Computed values

When rhombohedral Si3Cr2C2N3 [R3m, no. 160] (under an applied pressure of 16 GPa) is calculated with DFT (PBEsol), the net magnetic moment is 0.04 μB/atom.

We ran MACE-MPA-0 (machine-learned potential) on hexagonal Ti3Ru2Tl3 [P-62m, no. 189] and found that its elastic constant C44 is 44.72 GPa, its Poisson's ratio (Hill average) is 0.332, its longitudinal speed of sound in a polycrystal is 3.983 km/s, its transverse speed of sound in a polycrystal is 1.996 km/s and its elastic Debye temperature is 253.5 K.